DFT results

Task: estimate the GFN1-xTB (tight binding) result for Al3P2As (space group I-4m2).
Answer: minimum optical phonon frequency ω_min at the Γ point (imaginary modes negative) 82.01 cm⁻¹

Experiment gives AlPO4 (phase not stated) an optical gap of 8.1 eV.
Task: estimate the AM05 result for AlPO4 (space group I-4).
Answer: computed band-gap energy 5.86 eV